## (20-21)-oriented Mg2CaAs2 surface [No. 164]
r²SCAN results
surface energy: 0.8 J/m²

## (100)-oriented HgTi surface [No. 123]
r²SCAN results
surface energy: 1.5 J/m²

## (11-1)-oriented SnCdAg2Te3S surface [No. 8]
r²SCAN results
surface energy: 0.3 J/m²

## W4MoO12 [I4/mmm], (301) surface
r²SCAN results
surface energy: 0.7 J/m²

## (01-18)-oriented CoFe6Ge surface [No. 166]
r²SCAN results
surface energy: 2.2 J/m²

## (11-20)-oriented Zn4TeSe3 surface [No. 160]
r²SCAN results
surface energy: 0.3 J/m²

## Mg2V2O7 [C2/m], (31-1) surface
r²SCAN results
surface energy: 0.7 J/m²

## CrP2O7 [P21], (001) surface
r²SCAN results
surface energy: 0.7 J/m²

## (221)-oriented Al3Ni5 surface [No. 65], spin-paired calculation
r²SCAN results
surface energy: 1.9 J/m²

## (011)-oriented Li2InHP2O8 surface [No. 4]
r²SCAN results
surface energy: 0.8 J/m²

## (001)-oriented Ti3ON surface [No. 12]
r²SCAN results
surface energy: 2.0 J/m²

## C2Te2F6 [P21/c], (110) surface
r2SCAN+D4 results
surface energy: 0.1 J/m²

## (107)-oriented Pt3Co8 surface [No. 139]
r²SCAN results
remark: perhaps lowered by a distortion
surface energy: 2.0 J/m²

## (120)-oriented MnCu2SiSe4 surface [No. 31]
r²SCAN results
surface energy: 0.2 J/m²

## (100)-oriented Ga2Mn surface [No. 123]
r²SCAN results
surface energy: 1.2 J/m²

## (116)-oriented B10F12 surface [No. 88]
r2SCAN+rVV10 results
surface energy: 0.2 J/m²